When vanadium selenide (VSe) (P6<sub>3</sub>/mmc) (+2% strain applied along the [0001] axis) is calculated with MACE-MPA-0 (machine-learned potential) (remark: not the ground state; without LO-TO splitting), the highest zone-center phonon frequency is 201 cm-1.
We ran MACE-MPA-0 (machine-learned potential) on Na2 S4 Sb1 Sc1 (P2/m) (remark: without LO-TO splitting) and found that its highest zone-center phonon frequency is 276 cm-1.
We ran DFT-PBEsol on intermetallic SrPt<sub>3</sub>Ga<sub>2</sub> (P6/mmm) (remark: without LO-TO splitting) and found that its highest zone-center phonon frequency is 243 cm-1.
We ran hybrid DFT (HSE06) on zinc hafnium oxide (Zn<sub>2</sub>HfO<sub>4</sub>) (Cmmm) (remark: doubtful: two programs disagree under PBEsol; without LO-TO splitting) and found that its highest zone-center phonon frequency is 697 cm-1.
We ran DFT (r2SCAN) on Br1 H1 Se1 Tl2 (P2<sub>1</sub>/m) ((001)-plane biaxial strain: +2.4%) (remark: without LO-TO splitting) and found that its highest zone-center phonon frequency is 2346 cm-1.
We ran DFT-PBEsol on Ag3 P1 Se4 (P-43m) (remark: without LO-TO splitting) and found that its highest zone-center phonon frequency is 347 cm-1.
We ran DFT-PBEsol on ordered Cs<sub>1.5</sub>Rb<sub>0.5</sub>AuP (Pm) (biaxially strained by +3% in the (001) plane, cell otherwise fixed) (remark: without LO-TO splitting) and found that its highest zone-center phonon frequency is 290 cm-1.
When intermetallic MgZrIrIn (F-43m) (-3% strain applied along the [110] axis) is calculated with DFT-PBEsol (remark: without LO-TO splitting), the highest zone-center phonon frequency is 304 cm-1.
We ran PET-MAD-S 1.6 (machine-learned potential) on C1 N3 Zr4 (R-3m) (+3% shear deformation between [0001] and [1-100]) (remark: without LO-TO splitting) and found that its highest zone-center phonon frequency is 569 cm-1.
When ordered In<sub>0.5</sub>Al<sub>0.5</sub>BP<sub>2</sub> (Pmm2) is calculated with DFT (r2SCAN) (remark: without LO-TO splitting), the highest zone-center phonon frequency is 657 cm-1.
We ran PET-OMAD-S (machine-learned potential) on intermetallic TiIrRhPt (Pmmm) (-1.5% strain applied along the [100] axis) (remark: without LO-TO splitting) and found that its highest zone-center phonon frequency is 219 cm-1.
We ran DFT-PBEsol on RuPb (Pm-3m) (remark: without LO-TO splitting) and found that its highest zone-center phonon frequency is 142 cm-1.